compound & symmetry & case & theory & result \\
\hline
Bi3SbS6 & P21/m & - & r2SCAN+rVV10 & zz component of the Sb electric-field-gradient tensor in its principal axis system -19.2 ×10²¹ V/m²; EFG asymmetry (Sb) 0.19; Sb quadrupolar coupling magnitude 252 MHz; max. NQR freq. (Sb) 75.0 MHz \\
La2IrSn & Cmcm & - & DFT-r2SCAN & density of states at the Fermi level with spin-orbit coupling 0.50 per eV per atom \\
Sr2MnSbO6 & I4/m & - & r2SCAN + spin-orbit coupling & magneto-crystalline anisotropy energy density K_MCA 0.88 MJ/m³; E_MCA 0.69 meV per magnetic atom; μ₀H_a 5.9 T; hardness parameter κ 2.82; theoretical maximum energy product 28 kJ/m³; spin contribution to the magnetization 0.37 T \\
La6FeBi2 & Fm-3m & - & r2SCAN+rVV10 & bismuth 6s occupation number per atom 1.6; bismuth 6s band centre (filled states only, Fermi level at zero) -11.07 eV; bismuth 6p occupation number per atom 3.6; bismuth 6p band centre (filled states only, Fermi level at zero) -2.74 eV \\
Cu2ZnO4 & I41/a & - & DFT-r2SCAN & second-order elastic constant C11 261 GPa; second-order elastic constant C12 97.0 GPa; second-order elastic constant C13 89.6 GPa; second-order elastic constant C33 242 GPa; second-order elastic constant C44 57.1 GPa; second-order elastic constant C66 29.2 GPa \\
Sr3Ni2O6 & R-3c & - & DFT-HSE06 & calculated band gap Eg 2.91 eV \\
LiZrPdGa & F-43m & - & DFT-r2SCAN & Li–Ga nearest-neighbor distance 2.73 Å; Li–Zr nearest-neighbor distance 2.73 Å; Zr–Pd nearest-neighbor distance 2.73 Å \\
Ra3(AsO4)2 & R-3m & - & DFT-r2SCAN & valence-band separation Ev1 − Ev2 0.00 eV \\
CuAu6Zn2 & P42/mnm & - & DFT-r2SCAN & cell volume per atom 16.0 Å3/atom \\
IrPCl2 & P3m1 & - & r2SCAN+rVV10 & cell volume per atom 20.0 Å3/atom \\
BaCu4Ga2 & I4/mcm & - & DFT-r2SCAN & gallium 4p occupation number per atom 2.9; gallium 4p band centre (filled states only, Fermi level at zero) -2.68 eV \\
LaMgZn5 & Pnma & - & DFT-r2SCAN & zz component of the La electric-field-gradient tensor in its principal axis system -2.25 ×10²¹ V/m²; EFG asymmetry (La) 0.48; La quadrupolar coupling magnitude 11.2 MHz; max. NQR freq. (La) 2.34 MHz; zz component of the Mg electric-field-gradient tensor in its principal axis system -0.22 ×10²¹ V/m²; EFG asymmetry (Mg) 0.55 \\
Sb2OTe2 & C2/m & - & DFT-HSE06 & calculated smallest direct gap 0.50 eV; calculated band gap including spin-orbit coupling 0.35 eV; calculated direct band gap with SOC 0.44 eV \\
CaAuGa3 & I4mm & - & DFT-r2SCAN & L* value 83; color coordinate a* -2; colour coordinate b* 5; CIE 1976 a,b chroma 5 \\
Ru5GaAl4 & P4/mmm & 99Ru Mössbauer spectrum & DFT-r2SCAN & mean isomer shift δ with respect to metallic ruthenium -0.42 mm/s \\
Cu2HgSnTeSe3 & Cm & - & r2SCAN+rVV10 & bulk modulus B0 60 GPa \\
Sr2Ca6La & P-6m2 & - & DFT-r2SCAN & cell volume per atom 45.8 Å3/atom \\
Sr2AgAu4Al3 & P-4m2 & - & DFT-r2SCAN & average partial charge on strontium by Bader partitioning 1.44 e; average partial charge on silver by Bader partitioning -0.18 e; average partial charge on gold by Bader partitioning -1.78 e; average partial charge on aluminum by Bader partitioning 1.48 e \\
Ca2P6O17 & P21 & - & DFT-r2SCAN & formation energy -2.56 eV atom⁻¹ \\
GaAlSn & F-43m & - & DFT-r2SCAN & wavelength of the dip in reflectivity 410 nm; R at the reflectance dip 51 % \\
Ca7Au3 & Pbca & - & DFT-r2SCAN & density of states at the Fermi level with spin-orbit coupling 0.66 per eV per atom \\
MgF2 & I41/amd & - & DFT-r2SCAN & me* 0.57 m0 \\
FrFe2Br8 & C2/m & - & DFT-HSE06 & magnitude of the largest Fe magnetic moment within atomic spheres 3.88 μ_B; magnitude of the largest Br magnetic moment within atomic spheres 0.15 μ_B \\
FeCoRh2 & P4/mmm & - & DFT-r2SCAN & intraband plasma frequency 5.81 eV; rms Fermi velocity ⟨v_F²⟩^(1/2) 5.51 ×10⁵ m/s; product of resistivity and mean free path 9.98 ×10⁻¹⁶ Ω m²; lowest free-carrier plasma energy 5.76 eV; maximum plasma energy ħω_p 5.92 eV; ρ × λ (best axis) 9.01 ×10⁻¹⁶ Ω m² \\